Relaxed structures from a DFT study of these cases:
- an O vacancy with added 2 H near the interface of SiO2 on Si(001) (model 2)
- an O vacancy near the interface of SiO2 on Si(001) (model 2)

They can include metastable forms and reference structures, such as a clean host or a free molecule. Learned potentials proposed many of the starting structures, and made any amorphous part.

A periodic cell (H8O83Si167, charge +2), relaxed in r2SCAN:
258
Lattice="12.1738 0 0 0 12.1738 0 0.0833 -0.0539 29.9199" pbc="T T T"
H 12.064 8.184 0.072
Si 9.035 6.945 0.279
Si 7.015 10.734 0.564
Si 4.085 5.218 0.693
O 7.803 7.904 0.723
Si 0.921 0.402 0.842
O 8.588 5.544 0.952
H 3.503 1.204 1.13
Si 10.063 2.997 1.14
O 3.828 6.771 1.061
Si 11.138 7.744 1.129
O 2.029 11.405 1.138
Si 4.885 1.737 1.232
Si 0.022 4.076 1.257
Si 10.898 11.631 1.272
O 2.968 9.078 1.88
Si 7.285 8.837 1.983
Si 6.132 0.04 2.224
Si 1.128 2.311 2.327
Si 8.721 4.567 2.261
Si 4.723 3.731 2.388
Si 3.519 7.63 2.415
Si 2.499 10.543 2.448
Si 9.912 1.127 2.506
Si 12.044 6.053 2.483
Si 10.973 9.646 2.485
Si 6.725 4.24 3.548
Si 5.563 7.976 3.515
Si 7.918 0.636 3.646
Si 9.016 9.172 3.64
Si 4.34 11.467 3.614
Si 2.951 2.973 3.698
Si 1.788 6.652 3.712
Si 10.264 5.438 3.837
Si 0.628 10.201 3.83
Si 11.639 1.785 3.895
Si 6.119 6.098 4.894
Si 3.672 1.127 4.981
Si 7.297 2.446 5.001
Si 4.925 9.687 5.018
Si 8.482 10.972 5.029
Si 2.383 4.81 5.052
Si 9.628 7.328 5.051
Si 0.044 12.076 5.137
Si 10.962 3.63 5.166
Si 1.214 8.406 5.166
Si 4.286 5.441 6.3
Si 1.892 0.526 6.42
Si 5.48 1.784 6.355
Si 9.105 2.998 6.427
Si 7.847 6.668 6.4
Si 11.496 7.855 6.426
Si 3.096 9.06 6.398
Si 6.696 10.322 6.402
Si 10.332 11.505 6.406
Si 0.613 4.237 6.484
Si 4.878 3.62 7.705
Si 3.675 7.231 7.727
Si 6.091 12.137 7.74
Si 9.738 1.157 7.757
Si 1.249 2.362 7.762
Si 8.493 4.838 7.757
Si 12.139 6.055 7.806
Si 7.277 8.492 7.759
Si 10.939 9.689 7.774
Si 2.481 10.879 7.768
Si 7.922 0.536 9.099
Si 11.588 1.736 9.105
Si 3.069 2.995 9.099
Si 6.684 4.204 9.112
Si 10.318 5.418 9.137
Si 1.834 6.673 9.1
Si 5.462 7.865 9.108
Si 9.114 9.071 9.109
Si 0.625 10.286 9.103
Si 4.29 11.511 9.117
Si 7.293 2.343 10.445
Si 10.947 3.557 10.442
Si 2.445 4.836 10.43
Si 3.677 1.156 10.463
Si 6.098 6.055 10.454
Si 9.732 7.268 10.473
Si 1.232 8.484 10.49
Si 4.863 9.68 10.479
Si 8.535 10.895 10.467
Si 12.201 12.087 10.489
Si 1.879 0.504 11.835
Si 5.491 1.737 11.838
Si 9.125 2.91 11.788
Si 0.609 4.208 11.754
Si 4.274 5.437 11.79
Si 7.913 6.678 11.822
Si 11.556 7.887 11.83
Si 6.701 10.291 11.796
Si 10.373 11.451 11.843
Si 3.042 9.103 11.87
Si 1.277 2.391 13.073
Si 4.917 3.616 13.13
Si 8.503 4.774 13.056
Si 12.13 6.016 13.109
Si 9.723 1.083 13.177
Si 3.688 7.245 13.17
Si 7.354 8.537 13.187
Si 6.045 12.049 13.194
Si 10.986 9.666 13.289
Si 2.451 10.887 13.314
Si 11.645 1.745 14.377
Si 3.098 2.981 14.441
Si 10.269 5.393 14.424
Si 1.774 6.658 14.417
Si 7.866 0.428 14.527
Si 6.744 4.22 14.486
Si 5.533 7.903 14.501
Si 9.142 9.098 14.661
Si 0.624 10.277 14.71
Si 4.306 11.421 14.696
Si 7.383 2.355 15.744
Si 10.961 3.535 15.688
Si 2.573 4.866 15.726
Si 6.378 6.145 15.794
Si 9.406 7.063 15.847
Si 12.181 0.078 15.927
Si 3.755 1.236 15.861
Si 1.164 8.313 15.974
Si 4.885 9.523 16.099
Si 8.503 10.912 16.097
O 7.883 6.595 16.433
Si 0.497 4.477 16.941
Si 9.357 2.445 16.987
Si 4.236 6.002 17.015
Si 10.143 0.188 17.142
Si 11.468 7.293 17.116
Si 1.875 0.813 17.194
Si 5.598 1.965 17.158
Si 3.227 8.198 17.271
Si 6.776 9.925 17.52
O 12.117 5.853 17.612
O 5.341 3.307 18.054
O 6.008 0.837 18.241
Si 1.671 2.961 18.176
H 2.265 12.002 18.231
H 9.113 3.072 18.308
O 11.301 8.095 18.512
Si 4.332 4.391 18.697
O 3.049 8.519 18.879
O 2.916 3.582 19.012
Si 6.083 11.591 18.987
O 9.881 10.206 19.165
Si 10.557 11.669 19.32
Si 7.273 8.399 19.363
O 6.285 7.096 19.523
O 8.832 7.88 19.487
Si 10.236 8.688 19.547
O 4.635 11.298 19.66
O 12.132 11.642 19.789
O 4.914 4.91 20.114
O 7.186 11.777 20.177
O 10.579 3.258 20.28
Si 2.952 8.317 20.482
O 9.784 0.184 20.583
H 6.999 9.231 20.561
O 2.405 0.029 20.732
O 8.069 2.066 20.67
Si 5.391 6.356 20.669
O 1.447 7.877 20.884
O 11.015 8.778 20.948
Si 0.823 0.037 21.043
Si 8.24 0.46 21.011
O 4.077 7.252 20.991
Si 3.706 11.242 20.974
Si 9.142 3.167 21.066
O 3.208 9.73 21.212
O 0.346 1.593 21.278
O 8.467 4.557 21.441
Si 11.552 2.814 21.532
Si 12.231 8.029 21.699
O 11.654 6.532 21.899
O 6.312 6.022 21.977
O 0.114 4.005 22.266
O 4.566 11.688 22.253
H 8.067 0.236 22.447
O 10.09 2.522 22.422
O 0.58 11.382 22.38
Si 7.291 4.882 22.56
O 6.582 3.457 22.863
Si 11.957 5.424 23.003
O 0.255 8.862 23.074
H 9.915 2.748 23.43
Si 0.064 10.4 23.551
O 4.97 1.561 23.744
Si 4.609 -0.009 23.794
O 1.068 5.883 23.815
O 10.688 10.809 23.793
O 8.08 5.316 23.91
O 10.692 5.274 23.979
Si 6.056 2.645 24.179
O 3.158 11.933 24.455
O 5.726 11.391 24.644
O 9.5 3.172 24.745
Si 9.374 4.841 24.765
O 8.205 10.628 24.788
O 7.288 1.868 24.911
O 6.319 8.858 24.949
O 0.945 10.621 24.889
O 5.53 6.343 24.973
O 5.4 3.73 25.15
O 3.168 5.215 25.054
Si 9.715 11.096 25.055
O 9.627 0.553 25.26
Si 1.594 5.416 25.264
Si 6.726 10.364 25.371
Si 8.776 1.895 25.538
Si 2.382 11.023 25.538
O 0.889 3.978 25.599
Si 4.67 5.101 25.56
Si 6.024 7.586 25.887
O 3.264 9.721 25.915
O 10.327 10.185 26.23
O 9.295 5.414 26.251
O 1.238 6.607 26.289
O 2.87 2.548 26.528
O 7.378 7.198 26.683
O 0.413 1.568 26.841
Si 1.321 2.933 26.782
O 4.852 7.93 26.943
O 2.157 11.811 26.925
O 6.673 10.504 26.997
O 8.776 2.276 27.083
H 3.547 2.571 27.213
O 4.693 5.18 27.17
Si 3.718 9.01 27.314
Si 8.254 6.023 27.358
O 12.014 8.514 27.543
Si 11.121 9.882 27.601
Si 0.884 0.252 27.707
Si 1.082 7.441 27.674
O 7.273 4.803 27.782
O 12.001 11.219 27.871
O 2.427 8.301 27.974
O 5.407 2.906 28.089
O 1.084 3.74 28.14
Si 5.737 4.497 28.188
O 5.545 0.292 28.257
O 4.409 10.074 28.331
Si 5.84 10.859 28.378
O 9.245 0.162 28.518
Si 8.864 1.733 28.602
O 9.1 6.63 28.584
O 0.924 6.297 28.823
O 9.975 9.798 28.762
Si 5.85 1.671 29.062
O 1.249 0.773 29.195
O 7.439 1.86 29.338
Si 1.298 4.782 29.34
O 9.885 2.646 29.444
Si 9.369 11.095 29.606
O 5.483 5.101 29.651
O 2.876 4.671 29.758

A periodic cell (H8O83Si167, charge +2), relaxed in r2SCAN:
258
Lattice="12.1738 0 0 0 12.1738 0 0.0833 -0.0539 29.9199" pbc="T T T"
H 12.136 8.159 0.04
Si 9.075 6.947 0.205
Si 7.036 10.749 0.537
Si 4.093 5.255 0.658
O 7.863 7.941 0.654
Si 0.938 0.409 0.819
O 8.6 5.58 0.931
H 3.532 1.234 1.124
Si 10.053 3.011 1.086
O 3.858 6.804 1.06
Si 11.173 7.754 1.082
Si 4.918 1.763 1.224
Si 0.016 4.101 1.205
O 2.049 11.427 1.15
Si 10.912 11.645 1.257
Si 7.323 8.842 1.935
O 2.988 9.105 1.894
Si 6.151 0.054 2.215
Si 8.731 4.595 2.233
Si 1.132 2.343 2.291
Si 4.736 3.768 2.363
Si 3.541 7.654 2.418
Si 9.92 1.153 2.479
Si 12.056 6.069 2.46
Si 11 9.654 2.46
Si 2.516 10.569 2.462
Si 6.735 4.28 3.537
Si 5.59 8.004 3.509
Si 7.931 0.665 3.64
Si 9.037 9.191 3.62
Si 4.356 11.502 3.621
Si 2.956 3.013 3.677
Si 1.794 6.68 3.708
Si 10.275 5.463 3.821
Si 0.636 10.227 3.832
Si 11.647 1.818 3.872
Si 6.129 6.133 4.904
Si 3.676 1.172 4.978
Si 7.305 2.484 4.993
Si 9.64 7.354 5.049
Si 4.939 9.717 5.022
Si 8.492 10.996 5.021
Si 2.392 4.844 5.055
Si 0.045 12.113 5.131
Si 10.972 3.66 5.159
Si 1.22 8.435 5.175
Si 4.289 5.489 6.317
Si 1.891 0.57 6.422
Si 5.484 1.839 6.356
Si 9.109 3.042 6.428
Si 7.857 6.712 6.413
Si 11.5 7.894 6.442
Si 3.101 9.1 6.413
Si 6.702 10.366 6.413
Si 10.333 11.547 6.41
Si 0.616 4.277 6.49
Si 6.09 0.022 7.748
Si 4.879 3.668 7.726
Si 9.734 1.203 7.768
Si 1.248 2.405 7.778
Si 8.501 4.88 7.773
Si 12.143 6.094 7.827
Si 3.678 7.279 7.76
Si 7.278 8.539 7.781
Si 10.934 9.736 7.792
Si 2.478 10.928 7.784
Si 7.915 0.596 9.12
Si 11.58 1.788 9.126
Si 3.062 3.048 9.127
Si 6.686 4.26 9.134
Si 1.831 6.719 9.137
Si 5.463 7.928 9.149
Si 9.105 9.131 9.142
Si 0.616 10.341 9.128
Si 4.284 11.587 9.135
Si 10.319 5.469 9.166
Si 3.656 1.22 10.514
Si 7.283 2.401 10.478
Si 10.945 3.607 10.479
Si 2.438 4.877 10.478
Si 6.097 6.106 10.491
Si 9.722 7.323 10.504
Si 1.218 8.54 10.521
Si 4.866 9.775 10.505
Si 8.524 10.964 10.506
Si 12.189 12.147 10.522
Si 9.112 2.975 11.825
Si 0.596 4.259 11.816
Si 4.274 5.485 11.835
Si 1.841 0.587 11.899
Si 5.478 1.809 11.885
Si 7.907 6.737 11.87
Si 11.536 7.943 11.873
Si 3.037 9.199 11.875
Si 6.694 10.389 11.859
Si 10.361 11.523 11.889
Si 8.497 4.829 13.115
Si 3.683 7.345 13.142
Si 9.716 1.163 13.231
Si 1.229 2.456 13.188
Si 4.902 3.663 13.213
Si 12.111 6.075 13.161
Si 7.346 8.616 13.228
Si 6.03 -0.023 13.287
Si 10.978 9.736 13.334
Si 2.414 10.959 13.358
Si 1.799 6.759 14.383
Si 11.565 1.84 14.519
Si 3.073 3.054 14.54
Si 10.248 5.441 14.506
Si 5.514 7.958 14.509
Si 7.88 0.544 14.618
Si 6.745 4.28 14.569
Si 9.136 9.173 14.71
Si 0.59 10.361 14.785
Si 4.259 11.496 14.755
Si 2.523 5.009 15.711
Si 6.355 6.222 15.836
Si 7.428 2.455 15.913
Si 10.937 3.645 15.881
Si 9.391 7.136 15.893
Si 12.129 0.162 16.048
Si 3.616 1.25 15.99
Si 1.163 8.366 15.983
Si 4.829 9.559 16.107
Si 8.49 11.003 16.157
O 7.856 6.689 16.486
Si 0.59 4.572 16.995
Si 4.22 6.046 17.031
Si 5.515 2.034 17.14
Si 11.477 7.353 17.131
Si 10.082 0.281 17.3
Si 3.202 8.222 17.319
Si 1.746 0.936 17.395
Si 9.333 2.642 17.375
Si 6.749 9.93 17.49
O 12.104 5.931 17.685
O 5.342 3.329 18.104
H 2.105 12.002 18.315
O 6.052 0.944 18.455
Si 1.458 3.062 18.506
O 11.3 8.27 18.463
Si 4.27 4.419 18.69
O 3.032 8.517 18.933
O 2.917 3.586 19.025
Si 5.994 11.475 19.032
H 6.635 1.482 19.066
Si 7.293 8.358 19.323
O 6.271 7.086 19.431
O 8.848 7.814 19.421
O 9.758 10.186 19.388
Si 10.46 11.627 19.43
Si 10.23 8.654 19.586
O 4.503 11.336 19.609
O 0.505 3.086 19.842
Si 8.859 3.146 19.846
O 12.012 11.668 19.909
O 4.89 4.912 20.097
O 7.817 1.895 20.174
O 7.047 11.62 20.274
Si 2.983 8.29 20.538
H 7.045 9.157 20.546
Si 5.436 6.335 20.626
O 9.626 0.175 20.721
O 10.279 2.52 20.712
O 2.328 -0.002 20.791
H 10.094 1.475 20.8
O 8.357 4.363 20.791
Si 8.021 0.477 21.003
O 4.153 7.256 21.015
O 1.49 7.847 20.978
O 11.027 8.636 20.975
Si 3.651 11.241 20.997
Si 11.923 2.741 21.188
Si 0.767 12.063 21.195
O 3.261 9.709 21.254
O 0.189 1.307 21.746
Si 0.063 7.882 21.747
O 6.464 5.927 21.82
O 11.702 6.361 21.826
Si 7.469 4.699 22.177
O 4.579 11.738 22.203
O 11.917 3.828 22.321
O 0.67 10.955 22.318
H 7.815 0.572 22.442
O 6.716 3.324 22.617
Si 11.959 5.3 23.001
O 0.157 8.607 23.198
O 8.409 5.14 23.411
O 1.208 5.645 23.635
Si 0.068 10.181 23.597
O 5.032 1.579 23.695
Si 4.624 0.021 23.763
O 10.726 10.722 23.778
Si 6.198 2.634 24.017
O 10.865 5.41 24.158
O 3.16 11.937 24.397
Si 9.459 4.79 24.615
O 5.733 11.399 24.598
O 9.632 3.18 24.72
O 7.414 1.853 24.756
O 8.219 10.682 24.754
O 5.592 3.786 24.946
O 3.295 5.2 24.94
O 5.663 6.369 24.912
O 0.992 10.5 24.883
O 6.363 8.888 24.953
Si 9.749 11.095 25.026
Si 1.709 5.354 25.145
O 9.732 0.544 25.193
Si 8.9 1.918 25.427
Si 4.804 5.098 25.434
Si 6.748 10.403 25.353
Si 2.423 10.993 25.491
O 1.031 3.937 25.579
O 3.356 9.725 25.847
Si 6.062 7.607 25.875
O 9.1 5.451 26.034
O 1.309 6.596 26.113
O 10.316 10.173 26.214
O 2.965 2.46 26.532
O 0.49 1.53 26.796
Si 1.421 2.882 26.758
O 7.359 7.253 26.766
O 4.836 7.882 26.884
O 2.197 11.757 26.888
O 8.792 2.221 27.001
O 4.771 5.122 27.045
O 6.681 10.559 26.975
H 3.656 2.58 27.194
Si 8.252 6.018 27.295
Si 3.734 8.988 27.254
O 12.012 8.467 27.433
Si 1.094 7.403 27.517
Si 11.146 9.851 27.558
Si 0.928 0.212 27.67
O 7.308 4.791 27.786
O 12.046 11.175 27.824
O 2.413 8.29 27.863
O 5.422 2.899 28.072
O 1.164 3.662 28.13
Si 5.764 4.491 28.14
O 5.472 0.281 28.269
O 4.429 10.022 28.3
Si 5.83 10.86 28.36
O 9.309 0.143 28.474
Si 8.884 1.708 28.523
O 9.164 6.573 28.515
O 0.915 6.252 28.657
O 10.027 9.777 28.75
Si 5.857 1.659 29.04
O 1.278 0.732 29.164
O 7.455 1.789 29.262
Si 1.302 4.778 29.272
O 9.867 2.646 29.394
O 5.458 5.136 29.577
Si 9.408 11.086 29.57
O 2.865 4.731 29.747

A periodic cell (H8O83Si167, charge +2), relaxed in r2SCAN:
258
Lattice="12.1738 0 0 0 12.1738 0 0.0833 -0.0539 29.9199" pbc="T T T"
H 12.138 8.162 0.043
Si 9.077 6.944 0.203
Si 7.035 10.745 0.54
Si 4.098 5.252 0.657
O 7.864 7.935 0.653
Si 0.935 0.406 0.823
O 8.605 5.574 0.925
H 3.53 1.23 1.127
Si 10.057 3.007 1.087
O 3.867 6.802 1.057
Si 11.175 7.751 1.083
O 2.048 11.424 1.147
Si 4.916 1.759 1.226
Si 0.021 4.096 1.205
Si 10.911 11.642 1.262
Si 7.324 8.836 1.936
O 2.99 9.101 1.891
Si 6.151 0.051 2.217
Si 8.735 4.592 2.231
Si 1.134 2.339 2.294
Si 4.738 3.765 2.364
Si 3.544 7.65 2.416
Si 9.921 1.15 2.483
Si 12.059 6.064 2.459
Si 11 9.65 2.462
Si 2.516 10.565 2.458
Si 6.738 4.276 3.536
Si 5.592 7.999 3.509
Si 7.932 0.66 3.641
Si 9.038 9.185 3.621
Si 4.356 11.497 3.621
Si 2.959 3.009 3.679
Si 1.798 6.676 3.706
Si 10.277 5.458 3.82
Si 0.638 10.222 3.832
Si 11.649 1.815 3.875
Si 6.132 6.127 4.904
Si 3.679 1.167 4.979
Si 7.308 2.48 4.994
Si 9.644 7.349 5.049
Si 4.942 9.713 5.022
Si 8.495 10.991 5.022
Si 2.395 4.84 5.056
Si 0.049 12.108 5.132
Si 10.974 3.657 5.161
Si 1.224 8.429 5.173
Si 4.293 5.482 6.317
Si 1.895 0.565 6.424
Si 5.487 1.833 6.357
Si 9.113 3.036 6.43
Si 7.861 6.705 6.412
Si 11.505 7.888 6.441
Si 3.106 9.093 6.412
Si 6.706 10.36 6.413
Si 10.337 11.541 6.41
Si 0.62 4.272 6.492
Si 6.095 0.015 7.748
Si 4.883 3.662 7.727
Si 9.74 1.196 7.768
Si 1.252 2.4 7.78
Si 8.505 4.874 7.774
Si 12.148 6.09 7.829
Si 3.682 7.273 7.76
Si 7.282 8.532 7.78
Si 10.94 9.729 7.792
Si 2.484 10.921 7.784
Si 7.921 0.589 9.12
Si 11.586 1.78 9.127
Si 3.068 3.041 9.129
Si 6.69 4.253 9.136
Si 1.836 6.714 9.139
Si 5.468 7.92 9.149
Si 9.11 9.122 9.139
Si 0.623 10.333 9.128
Si 4.29 11.578 9.135
Si 10.324 5.462 9.167
Si 3.663 1.21 10.512
Si 7.29 2.394 10.477
Si 10.952 3.599 10.479
Si 2.446 4.873 10.48
Si 6.102 6.1 10.494
Si 9.727 7.316 10.505
Si 1.225 8.534 10.525
Si 4.871 9.764 10.506
Si 8.53 10.954 10.502
Si 12.197 12.137 10.523
Si 9.12 2.966 11.825
Si 0.604 4.25 11.816
Si 4.279 5.483 11.841
Si 1.852 0.574 11.9
Si 5.485 1.8 11.882
Si 7.914 6.73 11.872
Si 11.541 7.935 11.874
Si 3.045 9.191 11.883
Si 6.701 10.377 11.856
Si 10.367 11.509 11.886
Si 8.507 4.822 13.115
Si 9.723 1.149 13.225
Si 1.244 2.445 13.184
Si 4.91 3.655 13.209
Si 12.119 6.066 13.157
Si 3.689 7.34 13.158
Si 7.354 8.608 13.231
Si 10.98 9.726 13.337
Si 6.037 12.139 13.28
Si 2.424 10.95 13.367
Si 1.8 6.746 14.392
Si 11.582 1.815 14.504
Si 3.087 3.042 14.541
Si 10.261 5.431 14.505
Si 5.526 7.962 14.524
Si 7.885 0.525 14.608
Si 6.751 4.274 14.563
Si 9.138 9.162 14.72
Si 0.593 10.346 14.786
Si 4.274 11.494 14.76
Si 2.531 4.993 15.713
Si 6.363 6.216 15.837
Si 7.431 2.439 15.89
Si 10.965 3.623 15.856
Si 9.4 7.121 15.901
Si 12.143 0.147 16.043
Si 3.636 1.248 15.999
Si 1.155 8.352 15.991
Si 4.843 9.566 16.128
Si 8.498 11 16.163
O 7.867 6.668 16.5
Si 0.612 4.518 17.004
Si 4.223 6.053 17.023
Si 5.536 2.05 17.149
Si 11.485 7.306 17.152
Si 10.103 0.256 17.302
Si 9.353 2.605 17.31
Si 3.197 8.226 17.31
Si 1.767 0.901 17.392
Si 6.749 9.976 17.533
O 12.113 5.877 17.675
O 5.396 3.374 18.088
H 2.123 11.947 18.288
O 6.059 0.991 18.489
Si 1.49 3.009 18.524
O 11.305 8.146 18.531
Si 4.288 4.427 18.676
O 3.005 8.513 18.923
O 2.965 3.551 18.992
H 6.636 1.534 19.1
Si 5.994 11.531 19.096
O 9.777 10.141 19.287
Si 7.289 8.403 19.358
Si 10.444 11.611 19.447
O 6.272 7.118 19.492
O 8.825 7.778 19.486
Si 10.225 8.63 19.6
O 4.482 11.382 19.62
Si 8.989 3.057 19.758
O 0.597 2.996 19.878
O 12.009 11.586 19.895
O 4.886 4.935 20.096
O 7.851 1.964 20.208
H 8.408 5.349 20.277
O 7.01 11.718 20.35
Si 2.929 8.317 20.527
Si 5.375 6.371 20.637
H 7.064 9.205 20.584
O 9.612 0.095 20.695
O 10.301 2.849 20.651
O 8.227 4.48 20.682
O 2.278 0.031 20.799
Si 8.1 0.525 21.024
O 4.095 7.277 21.023
O 1.444 7.864 20.97
O 10.977 8.639 21.014
Si 3.599 11.276 20.991
Si 11.857 2.732 21.159
O 3.216 9.736 21.227
Si 0.706 12.064 21.192
O 12.231 1.273 21.725
O 11.685 6.346 21.822
Si 12.201 7.878 21.762
O 6.394 5.964 21.863
O 4.53 11.737 22.211
O 12.04 3.796 22.329
Si 7.352 4.736 22.27
O 0.665 10.956 22.331
H 7.895 0.659 22.459
O 6.693 3.317 22.616
Si 11.983 5.266 22.979
O 0.138 8.601 23.212
O 8.395 5.152 23.401
O 1.198 5.691 23.646
Si 12.231 10.18 23.601
O 5.002 1.573 23.698
Si 4.594 0.012 23.766
O 10.714 10.715 23.788
Si 6.169 2.612 24.033
O 10.859 5.368 24.118
O 3.14 11.937 24.419
Si 9.462 4.781 24.614
O 5.716 11.398 24.595
O 9.589 3.173 24.713
O 7.386 1.844 24.771
O 8.204 10.675 24.75
O 5.58 3.797 24.925
O 3.285 5.216 24.943
O 5.662 6.365 24.916
O 6.343 8.887 24.949
O 0.976 10.489 24.897
Si 9.733 11.087 25.028
Si 1.698 5.375 25.149
O 9.709 0.536 25.206
Si 6.733 10.402 25.348
Si 8.878 1.906 25.435
Si 4.79 5.102 25.439
Si 2.404 10.987 25.506
O 1.021 3.954 25.577
Si 6.053 7.609 25.879
O 3.343 9.721 25.86
O 9.099 5.465 26.018
O 1.305 6.608 26.128
O 10.292 10.166 26.222
O 2.963 2.481 26.508
Si 1.417 2.892 26.748
O 0.487 1.539 26.796
O 7.356 7.259 26.763
O 4.826 7.876 26.888
O 2.182 11.755 26.902
O 8.778 2.221 27.006
O 4.767 5.115 27.048
O 6.67 10.555 26.971
H 3.642 2.557 27.188
Si 8.251 6.023 27.289
Si 3.727 8.986 27.266
O 12.008 8.476 27.444
Si 1.088 7.41 27.533
Si 11.134 9.855 27.561
Si 0.913 0.219 27.673
O 7.307 4.792 27.769
O 12.023 11.188 27.819
O 2.409 8.292 27.884
O 5.429 2.894 28.068
O 1.17 3.667 28.126
Si 5.767 4.486 28.138
O 5.476 0.278 28.27
O 4.429 10.019 28.308
Si 5.83 10.857 28.362
O 9.301 0.141 28.478
Si 8.881 1.706 28.529
O 9.163 6.572 28.51
O 0.91 6.253 28.668
O 10.021 9.775 28.759
Si 5.857 1.656 29.044
O 1.263 0.736 29.167
O 7.454 1.791 29.273
Si 1.305 4.777 29.274
O 9.869 2.644 29.394
O 5.465 5.129 29.576
Si 9.404 11.086 29.577
O 2.87 4.732 29.745
